Task: estimate the r2SCAN meta-GGA result for ZnV2O6 (space group C2/c).
Answer: DOS effective mass md* of the conduction band 5.5 mₑ, 300 K effective density of conduction-band states NC 3.3e+20 cm⁻³, energy distance from the lowest conduction band to the next 0.00 eV, hole effective mass mp* 2.0 mₑ, mdh* 3.3 mₑ and Nv at 300 K 1.5e+20 cm⁻³

Task: estimate the r2SCAN meta-GGA result for Sr2Ag3Zn4Sn (space group P-4m2).
Answer: λ at the reflectance dip 730 nm and R at the reflectance dip 67 %

Task: estimate the r²SCAN+rVV10 result for AgIn6Bi2 (space group P21/c).
Answer: Ag 4d electron count per atom (filled states) 9.8, centroid of the occupied Ag 4d PDOS (EF = 0) -5.25 eV, In 5s electron count per atom (filled states) 1.4, centroid of the occupied In 5s PDOS (EF = 0) -4.67 eV, In 5p electron count per atom (filled states) 1.7 and centroid of the occupied In 5p PDOS (EF = 0) -3.56 eV

Q: What does r²SCAN+U give for BaSr7CoFe7O24 (space group R3m)?
A: The distance between the nearest iron and oxygen atoms is 1.91 Å, the distance between the nearest cobalt and oxygen atoms is 1.93 Å, the distance between the nearest strontium and oxygen atoms is 2.67 Å and the distance between the nearest barium and oxygen atoms is 2.77 Å.

Q: What does r²SCAN + spin-orbit coupling give for Rb2SrCd2Te4 (space group C2/m)?
A: The valence-band spin splitting Δv is 0.00 meV, the coefficient α of the SOC-induced valence-band spin splitting is 0.00 eV Å, the magnitude of the conduction-band spin splitting is 0.00 meV and the coefficient α of the linear-in-k spin splitting in the conduction band is 0.00 eV Å.

Q: What does r²SCAN+U+rVV10 give for HgInVI6 (space group P312)?
A: The DOS at EF with SOC is 0.43 per eV per atom.

Q: What does r2SCAN meta-GGA give for Li6PuO6 (space group R-3m)?
A: The calculated bandgap energy is 0.91 eV.

Q: What does r2SCAN meta-GGA give for Zr2Pd2Zn3 (space group C2/m)?
A: The 4d-projected local density of states at the Fermi level per eV per zirconium atom is 1.14, the 4d-projected local density of states at the Fermi level per eV per palladium atom is 0.16 and the 3d-projected local density of states at the Fermi level per eV per zinc atom is 0.012.

Q: What does r²SCAN+rVV10 give for PdAu2Bi4 (space group C2/m)?
A: The second-order elastic constant C11 is 119 GPa, the second-order elastic constant C12 is 68.6 GPa, the second-order elastic constant C13 is 62.2 GPa, the second-order elastic constant C22 is 99.7 GPa, the second-order elastic constant C23 is 65.9 GPa and the second-order elastic constant C33 is 96.5 GPa.

Task: estimate the r²SCAN+rVV10 result for C30H28Cu2N6O12 (space group P-1).
Answer: N 2p electron count per atom (filled states) 3.7, band center ε_2p − E_VBM of occupied N states -5.84 eV, H 1s electron count per atom (filled states) 0.6, band center ε_1s − E_VBM of occupied H states -6.69 eV, Cu 3d electron count per atom (filled states) 9.3 and band center ε_3d − E_VBM of occupied Cu states -1.96 eV

Task: estimate the r2SCAN meta-GGA result for FeNi2Cu (space group I4/mmm).
Answer: 400–700 nm absorption cross section per volume of a sphere in water in the small-particle limit 12 μm²/μm³ and 700–1350 nm absorption cross section per volume of a sphere in water in the small-particle limit 4.9 μm²/μm³

Task: estimate the r2SCAN meta-GGA result for SrInSn4 (space group F-43m).
Answer: DOS at EF with SOC 0.52 per eV per atom

Q: What does r2SCAN meta-GGA give for RbInH2 (space group Cmcm)?
A: The mean Bader basin volume V_Bader of Rb is 31.2 Å³, the mean Bader basin volume V_Bader of In is 32.7 Å³ and the mean Bader basin volume V_Bader of H is 14.9 Å³.

Task: estimate the r²SCAN shifted to the HSE06 gap result for Sr8Cr3N8 (space group C2/m).
Answer: long-wavelength limit of the optical refractive index n∞ 3.55, electronic contribution to the dielectric constant 12.6, index of refraction n for 589 nm light 2.58, optical birefringence (λ → ∞) 0.880, Δn(589 nm) 0.511 and photon energy at which the direct absorption coefficient reaches 1 μm⁻¹ 0.55 eV

Q: What does r2SCAN meta-GGA give for LaMnSbO (space group P4/nmm)?
A: The La 5d electron count per atom (filled states) is 1.4, the band center ε_5d − E_VBM of occupied La states is -4.07 eV, the La 4f electron count per atom (filled states) is 0.2, the band center ε_4f − E_VBM of occupied La states is -3.22 eV, the Mn 3d electron count per atom (filled states) is 5.5 and the band center ε_3d − E_VBM of occupied Mn states is -3.23 eV.

Task: estimate the r2SCAN meta-GGA result for KScSeS (space group R3m).
Answer: convex hull distance ΔE_hull 6 meV/atom, cohesive energy of the solid 4.54 eV per atom and ρ 3.30 g/cm³

Q: What does r²SCAN+rVV10 give for C5H12BaCl2O11P2 (space group C2/m)?
A: The mean Bader basin volume V_Bader of Ba is 23.5 Å³, the mean Bader basin volume V_Bader of H is 4.2 Å³, the mean Bader basin volume V_Bader of C is 8.5 Å³, the mean Bader basin volume V_Bader of P is 3.5 Å³, the mean Bader basin volume V_Bader of O is 16.8 Å³ and the mean Bader basin volume V_Bader of Cl is 28.2 Å³.

Q: What does r2SCAN meta-GGA give for cerium tetraboride (CeB4) (space group P4/mbm)?
A: The site-resolved magnetic moment (Ce) is 0.22 μ_B.

Task: estimate the r2SCAN meta-GGA result for Rb2WO2F4 (space group C2/m).
Answer: Rb 4p electron count per atom (filled states) 6.0, band center ε_4p − E_VBM of occupied Rb states -8.53 eV, W 5d electron count per atom (filled states) 3.0, band center ε_5d − E_VBM of occupied W states -4.44 eV, O 2p electron count per atom (filled states) 4.9 and band center ε_2p − E_VBM of occupied O states -1.03 eV

Task: estimate the r²SCAN+rVV10 result for SrCaCo (space group C2/m).
Answer: ρλ along the worst axis 86.6 ×10⁻¹⁶ Ω m²

Task: estimate the r2SCAN meta-GGA result for CaCuIn (space group Pnma).
Answer: ħω_p 3.68 eV, square root of the mean-square Fermi velocity 5.64 ×10⁵ m/s, λ × ρ0 21.7 ×10⁻¹⁶ Ω m², lowest Drude plasma frequency 3.09 eV, largest principal plasma frequency 4.00 eV and ρ × λ (best axis) 17.7 ×10⁻¹⁶ Ω m²

Q: What does r²SCAN+rVV10 give for RbUOCl4 (space group C2/m)?
A: The convex hull distance ΔE_hull is 0.0 meV/atom, the cohesive energy of the solid is 4.61 eV per atom, the ρ is 4.30 g/cm³ and the formation energy with SOC is -2.493 eV per atom.

Task: estimate the r2SCAN meta-GGA result for Y4ScAl5 (space group P4/mmm).
Answer: 400–700 nm absorption cross section per volume of a sphere in water in the small-particle limit 13 μm²/μm³ and 700–1350 nm absorption cross section per volume of a sphere in water in the small-particle limit 3.1 μm²/μm³

Q: What does r2SCAN meta-GGA give for YZr4Ru5 (space group P4/mmm) (remark: metallic, and in good metals electrons carry most of the heat)?
A: The ratio of bulk to shear moduli (K/G) is 2.11, the longitudinal sound velocity is 5.59 km s⁻¹, the speed of sound (transverse waves) is 3.01 km s⁻¹, the average sound velocity is 3.36 km s⁻¹, the characteristic Debye temperature Θ is 383 K and the minimum phonon thermal conductivity is 0.95 W m⁻¹ K⁻¹.